Compound & System & Method & Remark & Result \\
\hline
the aqueous oxidation of the Ge-Ge bond of GeH2(GeH3)-GeH3 (a cluster model of germanium) by Cl2 & 3 further explicit waters, etchant at 1 mol/L, one-step oxidation & ωB97M-V/SMD//B3LYP-D4 & this method missed its lab check & E_elec(RC) rel. to isolated reactants -25.9 kJ/mol; electronic energy of the transition state relative to the separated reactants (2 Ge-Cl bonds form, Ge-Ge breaks and Cl-Cl breaks) 48.1 kJ/mol; relative electronic energy of the product complex (separated reactants set to zero) -339.3 kJ/mol \\
aqueous Ge-O scission with HF as the etching species (Ge(OH)2F-OGe(OH)3 cluster for GeO2) & explicit solvation by 3 further H2O, 1 mol dm⁻³ etchant, by an associative mechanism & ωB97M-V/SMD//B3LYP-D4 & this method missed its lab check & E_elec(RC) rel. to isolated reactants -54.9 kJ/mol; ΔE_el(separated reactants → TS1, Ge–F formation + H transfer) -48.1 kJ/mol; electronic energy change from the separated reactants to the first intermediate (adduct) -81.1 kJ/mol; ΔE(TS2, H transfer) relative to separated reactants -68.9 kJ/mol; relative electronic energy of the second intermediate (adduct, separated reactants set to zero) -74.8 kJ/mol; electronic energy of TS3 (Ge–O bond formation) relative to separated reactants -56.8 kJ/mol \\
aqueous oxidation of the Si-Si bond of SiH3-SiH3 (a cluster model of silicon) by H2O2 & with 3 extra water molecules treated explicitly, 1 mol L⁻¹ etchant, oxidation via a multistep mechanism & ωB97M-V/SMD//B3LYP-D4 & this method missed its lab check & E_elec(RC) rel. to isolated reactants -14.3 kJ/mol; electronic energy change from the isolated reactants to the first TS (silicon–oxygen bond formation and 2 hydrogen transfers) 61.0 kJ/mol; ΔE_elec of the intermediate (adduct) vs. separated reactants 59.8 kJ/mol; electronic energy of the second transition state relative to the separated reactants (Si-O forms, Si-Si breaks, O-O breaks and H transfer) 90.5 kJ/mol; relative electronic energy of the product complex (separated reactants set to zero) -527.6 kJ/mol \\
aqueous cleavage of the Si-O bond of Si(OH)2(O⁻)-OSiH3 (a cluster model of SiO2 in an alkali) by acid hydrolysis with H3O⁺ & explicit solvation by 3 further H2O, 1 mol dm⁻³ etchant, by an associative mechanism & ωB97M-V/SMD//B3LYP-D4 & this method missed its lab check & E_elec(RC) rel. to isolated reactants -134.7 kJ/mol; electronic energy of TS1 (Si–O bond formation) relative to the isolated reactants -95.4 kJ/mol; electronic energy change from the separated reactants to the first intermediate (adduct) -98.3 kJ/mol; ΔE_elec of transition state TS2 (2-fold H transfer) vs. separated reactants -68.3 kJ/mol; relative electronic energy of the second intermediate (adduct, separated reactants set to zero) -75.0 kJ/mol; ΔE_el(TS3, Si–O cleavage + H transfer) vs. separated reactants -67.5 kJ/mol \\
aqueous cleavage of the Si-O bond of Si(C2H5)(OH)2-OSiH3 (a cluster model of a low-k film or a silane's monolayer) by H3PO4 & explicit solvation by 3 further H2O, 1 mol dm⁻³ etchant, by an associative mechanism & ωB97M-V/SMD//B3LYP-D4 & this method missed its lab check & E_elec(RC) rel. to isolated reactants -49.5 kJ/mol; ΔE_el(separated reactants → TS1, Si–O formation + H transfer) 5.5 kJ/mol; ΔE_elec of the intermediate (adduct) vs. separated reactants -14.8 kJ/mol; electronic energy at the second saddle point (breaking Si···O bond, 3 transfers of H) with the separated reactants taken as zero 19.5 kJ/mol; relative electronic energy of the product complex (separated reactants set to zero) -33.0 kJ/mol \\
aqueous cleavage of the Ge-N bond of Ge(OH)3-NHGeH3 (a cluster model of germanium oxynitride) by H3PO4 & explicit solvation by 3 further H2O, 1 mol dm⁻³ etchant, by an associative mechanism & ωB97M-V/SMD//B3LYP-D4 & this method missed its lab check & E_elec(RC) rel. to isolated reactants -82.2 kJ/mol; electronic energy of TS1 (Ge–O bond formation) relative to the isolated reactants -78.1 kJ/mol; ΔE_elec of the intermediate (adduct) vs. separated reactants -115.0 kJ/mol; electronic energy of TS2 (Ge-N bond cleavage) relative to the separated reactants -60.1 kJ/mol; relative electronic energy of the product complex (separated reactants set to zero) -119.2 kJ/mol \\
Si–O bond cleavage in SiF3-OSiH3 (a cluster model of SiO2) by H2F3⁻ in aqueous solution & explicit solvation by 3 further H2O, 1 mol dm⁻³ etchant, by an associative mechanism & ωB97M-V/SMD//B3LYP-D4 & this method missed its lab check & E_elec(RC) rel. to isolated reactants -39.5 kJ/mol; electronic energy of TS1 (Si–F bond formation) relative to the isolated reactants -41.8 kJ/mol; electronic energy change from the separated reactants to the first intermediate (adduct) -89.0 kJ/mol; electronic energy of the second transition state relative to the separated reactants (Si-F forms and 3 H transfers) -70.2 kJ/mol; relative electronic energy of the second intermediate (adduct, separated reactants set to zero) -113.9 kJ/mol; electronic energy change from the separated reactants to transition state 3 (hydrogen transfer) -114.7 kJ/mol \\
aqueous Si-N bond scission in Si(NH2)3-N(SiH3)2 (a cluster representing silicon nitride) by HF in the presence of H3O⁺ & microsolvated by 3 additional H2O, c(preassociated etchant) = 1 mol/L, associative path & ωB97M-V/SMD//B3LYP-D4 & this method missed its lab check & E_elec(RC) rel. to isolated reactants -95.8 kJ/mol; electronic energy of TS1 (Si–O bond formation) relative to the isolated reactants -87.7 kJ/mol; electronic energy change from the separated reactants to the first intermediate (adduct) -121.2 kJ/mol; ΔE_elec of transition state TS2 (2-fold H transfer) vs. separated reactants -116.4 kJ/mol; relative electronic energy of the second intermediate (adduct, separated reactants set to zero) -169.2 kJ/mol; electronic energy change from the separated reactants to transition state 3 (hydrogen transfer) -166.1 kJ/mol \\
F⁻-induced scission of the Al–O bond of Al(OH)2(H2O)-OSi(OH)3 (a model cluster for Al silicate) in water & with 3 extra explicit water molecules and 1 M etchant, route where the new group first attaches to the metal & ωB97M-V/SMD//B3LYP-D4 & this method missed its lab check; includes the metal's uptake of water; the metal may hold too few waters; forms with a further bridge, which can be much lower, were left out & E_elec(RC) rel. to isolated reactants -103.4 kJ/mol; electronic energy of TS1 (Al–F bond formation) relative to the isolated reactants -69.3 kJ/mol; ΔE_elec(separated reactants → IM1, bond unbroken, new metal-bound group other than H2O) -137.5 kJ/mol; ΔE_elec of transition state TS2 (2-fold H transfer) vs. separated reactants -70.7 kJ/mol; electronic energy, with respect to the isolated reactants, of the second intermediate with the bond unbroken and a new group other than H2O bound to the metal centre -98.0 kJ/mol; electronic energy of the third transition state (Al–O bond breaking) with respect to the separated reactants -93.5 kJ/mol \\
OH⁻-induced rupture of the Ge–Cl bond of Ge(OH)3-Cl in aqueous media & explicit solvation by 3 further H2O, 1 mol dm⁻³ etchant, by an associative mechanism & ωB97M-V/SMD//B3LYP-D4 & this method missed its lab check & E_elec(RC) rel. to isolated reactants -94.3 kJ/mol; electronic energy of TS1 (Ge–O bond formation) relative to the isolated reactants -70.2 kJ/mol; electronic energy change from the separated reactants to the first intermediate (adduct) -76.2 kJ/mol; ΔE(TS2, H transfer) relative to separated reactants -62.1 kJ/mol; relative electronic energy of the second intermediate (adduct, separated reactants set to zero) -68.4 kJ/mol; electronic energy of the third transition state relative to the separated reactants (Ge-Cl breaks and 2 H transfers) -62.4 kJ/mol \\
scission of the Si-N bond of Si(NHSiH3)F2-NHSiH3 (a Si3N4 model cluster) by HF2⁻ in aqueous solution & explicit solvation by 3 further H2O, 1 mol dm⁻³ etchant, by an associative mechanism & ωB97M-V/SMD//B3LYP-D4 & this method missed its lab check & E_elec(RC) rel. to isolated reactants -32.9 kJ/mol; electronic energy of TS1 (Si–F bond formation) relative to the isolated reactants -25.1 kJ/mol; electronic energy change from the separated reactants to the first intermediate (adduct) -76.5 kJ/mol; ΔE_elec of transition state TS2 (2-fold H transfer) vs. separated reactants -47.6 kJ/mol; relative electronic energy of the second intermediate (adduct, separated reactants set to zero) -69.7 kJ/mol; electronic energy of TS3 (Si–F bond formation) relative to separated reactants -52.4 kJ/mol \\
the aqueous cleavage of the Si-O bond of Si(CH3)3-OSi(OH)3 (a cluster model of a silylated oxide or low-k film) by NH2O⁻ & 3 further explicit waters, etchant at 1 mol/L, associative path & ωB97M-V/SMD//B3LYP-D4 & this method missed its lab check & E_elec(RC) rel. to isolated reactants -97.9 kJ/mol; electronic energy of TS1 (Si–O bond formation) relative to the isolated reactants 5.1 kJ/mol; ΔE_elec of the intermediate (adduct) vs. separated reactants -21.7 kJ/mol; electronic energy of TS2 (Si-O bond cleavage) relative to the separated reactants -12.7 kJ/mol; relative electronic energy of the product complex (separated reactants set to zero) -61.0 kJ/mol \\
splitting of the silicon–hydrogen bond of Si(GeH3)(SiH3)(OH)–H (a cluster mimicking SiGe) by solvent water & adduct-free direct route in pure H₂O, 3 explicit waters in addition to the reactants & ωB97M-V/SMD//B3LYP-D4 & this method missed its lab check & E_elec(RC) rel. to isolated reactants -34.9 kJ/mol; electronic energy of the transition state relative to the separated reactants (Si-O forms, Si-H breaks and 3 H transfers) 71.3 kJ/mol; relative electronic energy of the product complex (separated reactants set to zero) -83.2 kJ/mol \\
aqueous cleavage of the Si-O bond of Si(C2H5)(OH)2-OSiH3 (a cluster model of a low-k film or a silane's monolayer) by HF2⁻ & explicit solvation by 3 further H2O, 1 mol dm⁻³ etchant, by an associative mechanism & ωB97M-V/SMD//B3LYP-D4 & this method missed its lab check & E_elec(RC) rel. to isolated reactants -47.0 kJ/mol; electronic energy of TS1 (Si–F bond formation) relative to the isolated reactants -15.9 kJ/mol; ΔE_elec of the intermediate (adduct) vs. separated reactants -25.7 kJ/mol; ΔE(TS2, Si–O cleavage + H transfer) vs. separated reactants -14.9 kJ/mol; relative electronic energy of the product complex (separated reactants set to zero) -57.3 kJ/mol \\
aqueous cleavage of the Hf-O bond of Hf(OH)3-OTi(OH)3 (a cluster model of doped or mixed HfO2) by H2O2 (keeping its O-O bond) & with 3 extra explicit water molecules and 1 M etchant, route where the new group first attaches to the metal & ωB97M-V/SMD//B3LYP-D4 & this method missed its lab check; includes the metal's uptake of water; the metal may hold too few waters; forms with a further bridge, which can be much lower, were left out & E_elec(RC) rel. to isolated reactants -125.3 kJ/mol; electronic energy change from the isolated reactants to the first TS (hafnium–oxygen bond formation and 2 hydrogen transfers) -62.2 kJ/mol; ΔE_elec(separated reactants → IM1, bond unbroken, new metal-bound group other than H2O) -137.4 kJ/mol; electronic energy of the second transition state relative to the separated reactants (Hf-O forms and 2 H transfers) -95.0 kJ/mol; electronic energy, with respect to the isolated reactants, of the second intermediate with the bond unbroken and a new group other than H2O bound to the metal centre -132.3 kJ/mol; electronic energy of the third transition state (Hf–O bond breaking) with respect to the separated reactants -69.4 kJ/mol \\
the aqueous cleavage of the P-O bond of PO(OH)2-OPO(OH)2 (a cluster model of phosphosilicate glass) by HF with H3O⁺ & 3 further explicit waters, etchant at 1 mol/L, its parts already together, associative path & ωB97M-V/SMD//B3LYP-D4 & this method missed its lab check & E_elec(RC) rel. to isolated reactants -89.5 kJ/mol; electronic energy change from the isolated reactants to the first TS (phosphorus–fluorine bond formation and 3 hydrogen transfers) -8.4 kJ/mol; electronic energy change from the separated reactants to the first intermediate (adduct) -33.9 kJ/mol; ΔE(TS2, H transfer) relative to separated reactants -37.1 kJ/mol; relative electronic energy of the second intermediate (adduct, separated reactants set to zero) -65.3 kJ/mol; ΔE_el(TS3, P–O cleavage + H transfer) vs. separated reactants -50.8 kJ/mol \\